{"compound": "Ti3Se5Te", "space_group": "P3m1", "method": "r2SCAN+rVV10", "remark": "doubtful: it includes the strain energy of another functional's geometry", "energy of formation [eV per atom]": -1.23}